First-principles data

We ran r2SCAN on La2ScGaO6 (P21/c) and found that its VB1–VB2 splitting is 0.07 eV.

When Li3TaO4 (C2/m) is calculated with r2SCAN, the VB1–VB2 splitting is 0.01 eV.

We ran r2SCAN+rVV10 on Ta₃TeIBr₆ (P3m1, no. 156) and found that its VB1–VB2 splitting is 0.00 eV.

We ran r2SCAN+rVV10 on C₇H₈O₂S₂ (P2₁/c, no. 14) and found that its VB1–VB2 splitting is 0.00 eV.